DFT results

Q: What does r2SCAN with half a core hole give for an O atom (neighbours Ga at 1.83 Å (which has 4 O), Ga at 1.89 Å (4 O), Zn at 1.92 Å (4 O); 2.41 Å from the defect) at an O vacancy (charge 0; the missing O was bonded to 3 Ga; nearest metals Ga at 1.5 Å, Ga at 1.7 Å, Ga at 2.6 Å, Ga at 3.4 Å and Zn at 3.4 Å) in amorphous In-Ga-Zn oxide (In:Ga:Zn = 1:2:1) (1 eV broadening, energy scale calibrated to ZnO's measured peak) (remark: not checked against measurements; a learned potential made the glass)?
A: The peak cross-section of the O K-edge absorption (1st of 3 peaks) is 1.49 Mb, the peak cross-section of the O K-edge absorption (2nd of 3 peaks) is 0.83 Mb and the peak cross-section of the O K-edge absorption (3rd of 3 peaks) is 0.51 Mb.

Q: What does ωB97M(2)//PBE0-D3(BJ) give for the gas-phase reaction Ti(NH2)2(NMe2)2 → Ti(NH2)(NMe2)2 + NH2 (remark: not checked against measurements)?
A: The bond dissociation enthalpy at 298 K is 376.4 kJ/mol.

Q: What does r2SCAN+rVV10 give for a surface Al atom (bonded to 3 O, and to N of the adsorbate; 0.2 Å above the adsorbate-free surface's top heavy atom) beside intact adsorbed N2 on bare (0001) surface of α-Al2O3 (coverage 0.73 per nm²)?
A: The bond length Al-O is 1.70 Å and the bond length Al-N (to the adsorbate) is 2.12 Å.

Task: estimate the DLPNO-CCSD(T)/CBS//B3LYP-D4 plus ωB97M-V/SMD solvation result for the conversion of NH2OH and Si(OH)3(OSiH3) to Si(OH)3(ONH2) and SiH3(OH) in an aqueous medium (undissociated molecules at 1 mol/L in pure water, no explicit solvent) (remark: checked against only a few measurements).
Answer: Gibbs energy of reaction at 25 °C 19.9 kJ/mol

Q: What does rev-vdW-DF2 give for W(110) with adsorbed WCl6 (remark: this method missed its lab check on binding energies; some starts fell apart, so it may be short-lived)?
A: The harmonic free energy of adsorption at 10 Pa (200 °C) is -1.94 eV, the harmonic free energy of adsorption at 10 Pa (300 °C) is -1.70 eV and the harmonic free energy of adsorption at 10 Pa (400 °C) is -1.47 eV.

Q: What does r2SCAN ΔSCF on r2SCAN+rVV10 geometries give for a Cl atom (in Cl3MoO; bonded to Mo, and to Hf of the surface; Cl-Mo 2.56 Å, Cl-surface Hf 2.62 Å) of the adsorbed product of the step O-H* + MoOCl4 → O-MoOCl3* + HCl on hydroxylated (-111) surface of monoclinic HfO2 with 2.3 terminal and 2.3 bridging OH groups per nm² (coverage 0.76 per nm²) (remark: its lab check passed, but had no case like this; the product may have lower forms)?
A: The core-level Cl 2p3/2 binding energy (from the vacuum level of the adsorbate-free surface, calibrated to one measured line) is 203.53 eV.

Task: estimate the harmonic transition-state theory on rev-vdW-DF2 result for the reaction CH3NH* → CH2NH* + H* on Al/Rh-terminated RhAl(110) (remark: this method missed its lab check on barriers).
Answer: log10 of the forward rate constant in s⁻¹ (200 °C) 5.7, log10 of the forward rate constant in s⁻¹ (300 °C) 6.9, log10 of the forward rate constant in s⁻¹ (400 °C) 7.7 and log10 of the backward rate constant in s⁻¹ (300 °C, per site at unit coverages) 7.3

Task: estimate the B2GP-PLYP-D3(BJ)//ωB97X-D3(BJ) result for cleavage of the Cu(OH)–OH bond in gas-phase Cu(OH)2 (remark: not checked against measurements; the double hybrid and the other functionals disagree).
Answer: bond dissociation energy at 0 K 2.29 eV

Q: What does HSE06 hybrid DFT give for vacancy-compensated HfO2:Al (space group Pca21, 12.5 at.% Al on a cation basis, 3.12% of O sites empty, dopants filling neighboring cation planes ⊥ c in turn) (stress-free, Hf28Al4O62 cell, single domain, axis 1 the long one and 3 along the polarization as counted from fluorite) (remark: not checked against measurements; uncertain, as one strain is very soft)?
A: The piezoelectric constant d33 is -3.2 pm/V, the piezoelectric constant d31 is -13.6 pm/V, the piezoelectric constant d32 is -0.4 pm/V, the piezoelectric constant d15 is -31.8 pm/V and the piezoelectric constant d24 is 12.5 pm/V.

Task: estimate the HSE06 on r2SCAN+rVV10 geometries result for wurtzite AlN with germanium substituted on 18.8% of cation sites and a compensating cation-vacancy concentration of 6.25% of cation sites (stress-free, one quasi-random Al36Ge9N48 cell, lowest unconstrained path found for polarization reversal in 48 formula units).
Answer: theoretical band gap (at the transition state) 3.8 eV

Q: What does LAK on r2SCAN geometries give for an O atom (neighbours Ga at 1.83 Å (which has 4 O), Ga at 1.85 Å (4 O), In at 2.30 Å (3 O); 2.96 Å from the defect) at an O vacancy holding one H (charge -1; as H on metal; the missing O was bonded to 2 In and 1 Zn; nearest metals In at 1.9 Å, In at 2.0 Å, In at 2.6 Å, Ga at 3.2 Å and Ga at 3.3 Å) in a-InGaZnO4 (cooling rate 270 K/ps) (remark: such values missed their lab check; a learned potential made the glass; metals trap two of the electrons, and in HSE06 such forms are almost never as stable as charge +1; includes a lasting rearrangement of the glass)?
A: The quadrupole coupling C_Q of ¹⁷O is 5.13 MHz and the field-gradient asymmetry η is 0.72.

Task: estimate the PBEsol + Boltzmann transport with a constant mean free path result for BaCu2Ga [R-3m] (r2SCAN structure) (remark: not checked against measurements).
Answer: transverse orbital magnetoresistance Δρ/ρ (averaged over three axes, with field times mean free path at 100 T nm) 1.9 %, transverse orbital magnetoresistance Δρ/ρ (averaged over three axes, with field times mean free path at 1000 T nm) 38 %, longitudinal orbital magnetoresistance Δρ/ρ (averaged over three axes, with field times mean free path at 100 T nm) 0.72 % and longitudinal orbital magnetoresistance Δρ/ρ (averaged over three axes, with field times mean free path at 1000 T nm) 13 %

Task: estimate the DFT (PBEsol) result for B substituting for Rh in an off-center position in Rh [Fm-3m] (remark: not checked against measurements).
Answer: formation energy relative to that of B's most stable site 1.36 eV

Task: estimate the optB88-vdW//rev-vdW-DF2 result for the reaction Nb(N(CH3)2)5* + H* → Nb(N(CH3)2)4* + HN(CH3)2* on Si-terminated NbSi2(10-12) (remark: this method puts whole depositions too far uphill).
Answer: reaction energy (each species adsorbed separately) -1.61 eV

Q: What does CCSD(T)//ωB97X-D3(BJ) give for the gas-phase DEA reaction TaHF3 + e⁻ → TaHF2 + F⁻ (remark: not checked against measurements; a ground state's spin is unsure)?
A: The thermochemical threshold energy at 0 K is 2.64 eV.

Task: estimate the PBEsol (partly with r2SCAN force constants) + T-matrix and Boltzmann transport result for the point defect Ge(B) in cubic BN (charge +1, no free-carrier scattering) (remark: the same calculation in r2SCAN missed its lab check on dopants that give free carriers; the defect's scattering is probably a little low; from a small supercell, whose images affect the defect strongly).
Answer: lattice thermal conductivity at 300 K (1e17 defects/cm³) 864 W/(m K), lattice thermal conductivity at 300 K (1e18 defects/cm³) 829 W/(m K), lattice thermal conductivity at 300 K (1e19 defects/cm³) 676 W/(m K), lattice thermal conductivity at 300 K (1e20 defects/cm³) 360 W/(m K) and lattice thermal conductivity at 300 K (1e21 defects/cm³) 111 W/(m K)

Task: estimate the ωB97M-V//r2SCAN+rVV10 result for the reaction [CHO2]* + HfCp(NMe2)3 → NMe2* + [CHO2]Hf(C5H5)(NMe2)2 (HfCp(NMe2)3 = (cyclopentadienyl)tris(dimethylamido)hafnium) at a full inhibitor layer of HCOOH (bound by HCOOH + OH* → CHO2* + H2O; 4.1 per nm²), less one molecule per cell, on OH-terminated amorphous SiO2 (4.1 OH nm⁻²) (1.45 nm² cell) (remark: not checked against measurements; one patch of a glass that a learned potential made; the slab has a lower form).
Answer: reaction energy (from the separated reactants to the adsorbed products) -1.03 eV

Q: What does rev-vdW-DF2 give for the reaction SiN(C(CH3)(NCH3))(CH3)* → Me-amd* + Si* on Ni-terminated δ-Ni2Si(100) (axes b < a < c) (Me-amd: N,N'-dimethylacetamidinate) (remark: this method missed its lab check; the surface itself rearranges)?
A: The activation barrier from the adsorbed reactant is 0.61 eV.

Task: estimate the r2SCAN on r2SCAN+rVV10 geometries result for a surface Ru atom (bonded to 9 Ru, and to C and Ru of the adsorbate; 0.1 Å above the adsorbate-free surface's top heavy atom; one of 2 alike) beside intact adsorbed RuCp2 on uncovered (0001) face of ruthenium (coverage 0.99 per nm²) (remark: partly dissociated, with a bond stretched by over 18%; at best metastable, as a reacted form is lower).
Answer: Bader charge of Ru (ground state) 0.07 e and Bader charge of Ru (with the core hole, counting its charge) -0.23 e

Q: What does HSE06 on r2SCAN+rVV10 geometries give for Al-doped m-ZrO2 (P21/c), 6.25 cat% Al, with 1.56% compensating O vacancies (stress-free, one quasi-random Zr30Al2O63 cell) (remark: not checked against measurements)?
A: The highest filled level relative to the polar Pca21 phase's (aligned at the anions) is 0.05 eV and the lowest empty level relative to the polar Pca21 phase's (aligned at the anions) is 0.10 eV.

Q: What does ωB97M-V/C-PCM//B3LYP-D4 give for the aqueous oxidation of the Si-Si bond of SiH2(OH)-SiF3 (a cluster model of silicon) by HO2⁻ (3 further explicit waters, etchant at 1 mol/L, multistep oxidation) (remark: this method missed its lab check; the change with temperature is unreliable)?
A: The log10 of the Eyring rate per bond in s⁻¹ (80 °C, 1 mol/L of etchant) is 7.1.

Q: What does r2SCAN-D4/SMD//B3LYP-D4 with 12 explicit outer waters give for the aqueous half-reaction [RuF(OH)(H2O)4]²⁺ + H⁺ + e⁻ ⇌ [RuF(H2O)5]²⁺ (remark: the method's mean absolute error on like measurements is 0.30 V)?
A: The standard reduction potential vs SHE is 0.63 V.

Task: estimate the r2SCAN meta-GGA result for a C dangling bond (backed by three Si) near the interface of SiO2 on the polar faces of 4H-SiC (model 3) (0.8 Å into the 4H-SiC from interface 2, the C face, (000-1), of 4H-SiC against SiO2, total charge +1, reaction: C-H → bare C + H in a nearby bond) (remark: one path at one site in one model; the bonds that change differ from those named; the same calculation in HSE06 missed its lab check).
Answer: reverse barrier 0.79 eV

Q: What does PBE0-D3(BJ)/SMD//B3LYP-D4 with 12 explicit outer waters give for [Mg(H2O)6]²⁺(aq) + NH2OH(aq) ⇌ [Mg(NH2OH)(H2O)5]²⁺(aq) + H2O (ligand, in any protonation state: hydroxylamine) (remark: the same calculation in ωB97M-V/SMD missed its lab check; the method's mean absolute error on like measurements is 2.2 log units)?
A: The log10 of the binding constant at 25 °C is 0.6.

Q: What does PBE0-D3(BJ)//ωB97X-D3(BJ) give for the gas-phase dissociative ionization e⁻ + Ta(NtBu)(NMe2) → Ta(NMe2)⁺ + NtBu + 2 e⁻ (remark: not checked against measurements; a ground state's spin is unsure)?
A: The thermochemical threshold energy at 0 K is 12.15 eV.

Q: What does RPBE//rev-vdW-DF2 give for Al(C2H5)3 adsorbed on Al-terminated RuAl(100) precovered with 2.5 acac per nm² (1.61 nm² cell, acac: acetylacetonate) (remark: the same calculation in rev-vdW-DF2 missed its lab check on clean surfaces)?
A: The adsorption energy (negative if bound) is 1.49 eV.

Q: What does HSE06 hybrid DFT give for Ge on Zn's site in zinc-blende ZnS [F-43m] (in its lowest form at each charge) (remark: a charge isn't stable at this strain; not checked against measurements)?
A: The transition level above the valence band top at a hydrostatic volume change of +1.5% (+2/+1) is 1.658 eV, the transition level above the valence band top at +2% biaxial strain in the (001) plane (+2/+1) is 1.563 eV, the transition level above the valence band top at -1% strain under uniaxial stress along [110] (+2/+1) is 1.609 eV and the transition level above the valence band top at +1% strain under uniaxial stress along [110] (+2/+1) is 1.627 eV.

Q: What does DFT-LDA give for polar orthorhombic (Pca21) HfO2 with Ti on 6.25% of the cation sites ((001) film at -2% biaxial strain, one quasi-random Hf30Ti2O64 cell, uniform polarization reversal through the tetragonal structure) (remark: the same calculation in r2SCAN+rVV10 missed its lab check; real films switch at far lower fields)?
A: The intrinsic coercive field from the path's steepest slope (forward) is 20.0 MV/cm and the intrinsic coercive field from the path's steepest slope (backward) is 20.2 MV/cm.

Task: estimate the rev-vdW-DF2 result for the band of the antisymmetric Ge-H stretch of GeH3 bonded to Ge (2 modes per cell) at the reacting site after the step GeH4(g) → GeH3* + H* (at neighbouring atoms of two dimers in one row (bare Si and bare Ge)) on clean Si(001)-(2×1) surface (2.4 nm² cell) (remark: not checked against measurements; the product may have lower forms).
Answer: infrared intensity (per cell, field normal to the surface) 12 km/mol

Q: What does r2SCAN meta-GGA give for the point defect Be(Zr) in monoclinic ZrO2 (charge -2) (remark: such values missed their lab check)?
A: The initial-state O 1s binding-energy shift from the perfect crystal (one atom 3.4 Å from the defect's centre) is -0.27 eV.

Q: What does HSE06-D3(BJ)//r2SCAN+rVV10 give for the reaction [C2H3O2]* + Ru(tmm)(CO)3 → [C2H3O2]Ru(tmm)(CO)2* + CO (Ru(tmm)(CO)3 = tricarbonyl(trimethylenemethane)ruthenium) at a full inhibitor layer of acetic acid (bound by AcOH + OH* → C2H3O2* + H2O; 4.1 per nm²) on amorphous MoO3 with 4.1 OH per nm² (a model of molybdenum's native oxide) (1.46 nm² cell) (remark: not checked against measurements; a structure isn't fully relaxed; from a constrained structure, not a true saddle; one patch of a glass that a learned potential made; the reference layer relaxed to a lower form)?
A: The transition-state energy (relative to the separated reactants) is 1.58 eV and the activation barrier (from the adsorbed state) is 2.16 eV.

Q: What does rev-vdW-DF2 on r2SCAN+rVV10 geometries give for the reaction B-O + H2 → B-H + H-O of one molecule with one B-O bond in borophosphosilicate glass with a 3:2:14 molar ratio of boron to phosphorus to silicon (model composition Si28B6P4O75) (at one 1.35 Å bond picked for a low transition state, with the attacked B bonded to 3 O, and the leaving O to 1 B and 1 Si at an angle of 134° to the bond) (remark: barely checked against measurements; the glass is a bond-switching model; probably about 0.2 eV too low, to judge by coupled cluster on molecules; the highest of 2 saddles; the attacked bond doesn't fully break)?
A: The transition-state energy (relative to the free gas and the empty glass) is 0.87 eV and the activation barrier (from the molecule's lowest state beside the bond) is 0.67 eV.